Ni3Sn-type Ti₃In, In-site Ga, 1 in 6 by HSE06 → density of states N(E) averaged over approximately EF ± 0.4 eV 0.651 states/eV per atom
cubic Co₃In in Pm-3m by PBEsol → density of states N(E) averaged over approximately EF ± 0.4 eV 1.580 states/eV per atom, electron spin polarization in an energy window around EF -78.17 %, largest single-site spin moment (m_max) 1.371 Bohr magnetons
In3Ga2AlAs6 in Pmm2, Zn substituting for Ga, 1 in 4 by r2SCAN → a 4.150 Å, cell length b 12.38 Å, lattice parameter c 5.941 Å, average nearest-neighbor distance at the 4-coordinate dopant site 2.465 Å, change in average atomic volume -0.239 %
hexagonal NaBrF₂ in P6₃/mmc, Br-site Te, 1 in 8 by HSE06 (remark: doubtful: the cell's symmetry or starting geometry may have kept it from a lower structure) → calculated largest energy gap near the Fermi level 0.544 eV, calculated occupied-unoccupied gap 0.000 eV, cell spin magnetic moment 1 Bohr magnetons